When Na$_3$CuTe$_2$ in Pnma is calculated with AMSET without the carriers' screening of phonons (r2SCAN's bands fitted to HSE06's, with spin-orbit coupling), the μ$_p$ at 600 K from AMSET is 7 cm2/V·s, the p-type PF_max (AMSET, 600 K) is 9.3 μW/(cm K²), the S (AMSET, p = 10¹⁹ cm⁻³, T = 600 K) is 474 μV/K, the figure of merit zT at 600 K and optimal hole doping, using an assumed value of κ$_l$ is 0.43, the μ$_h$ (AMSET, 600 K, second-best axis) is 0.0 cm2/V·s and the intrinsic hole–polar-phonon scattering rate at 600 K is 343.2 per ps.

We ran r2SCAN on MnCoP$_2$ in Pmc2$_1$ and found that its magnetization M is 0.00 μB/atom.

We ran rev-vdW-DF2 on ZrS3 in P21/m and found that its volume is 20.8 Å³ per atom.

When chalcopyrite AgGaSe$_2$ in I$\bar{4}$2d is calculated with G0W0 with spin-orbit coupling, the calculated band gap is 1.46 eV. Experiment gives AgGaSe2 (I-42d) a band gap of 1.8 eV.